Computed values

rhombohedral K₄YNp₃Se₈ [R-3m] / r2SCAN+rVV10 / magnetic moment per atom: 0.75 μB/atom
cubic ScMnRhPt [F-43m] / r2SCAN / magnetic moment per atom: 1.22 μB/atom
orthorhombic ordered V₃Sn₀.₅Ge₀.₅ [Amm2] / r2SCAN / magnetic moment per atom: 0.25 μB/atom
cubic Ba₂FeHfO₆ [Fm-3m] / r2SCAN+U / magnetic moment per atom: 0.00 μB/atom
monoclinic La₂CoSnO₆ [P2₁/c] / r2SCAN+U / magnetic moment per atom: 0.00 μB/atom
rhombohedral ScTi₂Zn₉ [R-3m] / r2SCAN / magnetic moment per atom: 0.24 μB/atom
monoclinic Ca₃La₂Ir₃O₁₄ [C2/m] / r2SCAN / magnetic moment per atom: 0.00 μB/atom
ScHf2Zn9 [R-3m] / r2SCAN / magnetic moment per atom: 0.15 μB/atom
orthorhombic YSc₃ [Pmmn] / r2SCAN / magnetic moment per atom: 0.69 μB/atom
BaCu(PO4)Cl [P212121] / r2SCAN / magnetic moment per atom: 0.00 μB/atom
orthorhombic Cs₂KAm₂Si₄O₁₄ [Cmmm] / r2SCAN / magnetic moment per atom: 0.39 μB/atom
orthorhombic TlIr₂F₁₁ [Ibam] / r2SCAN / magnetic moment per atom: 0.29 μB/atom
orthorhombic Mn₅Ga₃Ge₂ [Cmcm] / r2SCAN / magnetic moment per atom: 0.00 μB/atom
Co2MnPaO6 [P1] / r2SCAN+U / magnetic moment per atom: 0.40 μB/atom
Zr2TiNi2 [P4/mbm] / r2SCAN / magnetic moment per atom: 0.00 μB/atom
tetragonal NbNi₁₂Al₃ [P4/mmm] / r2SCAN / magnetic moment per atom: 0.10 μB/atom
monoclinic V₆Cr₂Ga [C2/m] / r2SCAN / magnetic moment per atom: 0.00 μB/atom
monoclinic CuV₂(PO₄)₃ [C2] / r2SCAN+U / magnetic moment per atom: 0.11 μB/atom
trigonal RbMgRuCl₆ [P312] / r2SCAN+rVV10 / magnetic moment per atom: 0.00 μB/atom
Cu2CoCrO4 [P-3m1] / r2SCAN+U / magnetic moment per atom: 0.00 μB/atom
trigonal EuBi₂O₆ [P-31m] / r2SCAN / magnetic moment per atom: 0.00 μB/atom
monoclinic Cr₃PtP₄ [Pm] / r2SCAN / magnetic moment per atom: 0.46 μB/atom
rhombohedral Ni₃Pd₃S₈ [R-3m] / r2SCAN / magnetic moment per atom: 0.04 μB/atom
RbKPuF6 [P-31c] / r2SCAN+U / magnetic moment per atom: 0.44 μB/atom
triclinic Cu₂MnBr₈ [P-1] / r2SCAN+U+rVV10 / magnetic moment per atom: 0.00 μB/atom
cubic Na₂Mg₂F₇ [Fd-3m] / r2SCAN / magnetic moment per atom: 0.09 μB/atom
Bi2MnScO6 [C2/c] / r2SCAN+U / magnetic moment per atom: 0.00 μB/atom
tetragonal GdCoSi₃ [I4mm] / r2SCAN / magnetic moment per atom: 0.00 μB/atom
monoclinic W(PO₄)F [C2/c] / r2SCAN+U / magnetic moment per atom: 0.00 μB/atom
orthorhombic Y₆SiS₄ [Cmcm] / r2SCAN / magnetic moment per atom: 0.07 μB/atom
monoclinic La₂NiCoO₆ [P2₁/c] / r2SCAN+U / magnetic moment per atom: 0.30 μB/atom
monoclinic Na₂NpI₈ [C2/m] / r2SCAN+rVV10 / magnetic moment per atom: 0.22 μB/atom